Simulation summary

Task: estimate the hybrid DFT (HSE06) result for a RbNbCl6(11-20) slab [No. 166] (14.4 Å film).
Answer: E_surf 0.02 J m⁻²